DFT results

According to r²SCAN, Mn3VNb2 (P6_3/mmc) (parallel (FM) spin order) (remark: doubtful) has a maximum local spin moment of 2.261 μ_B.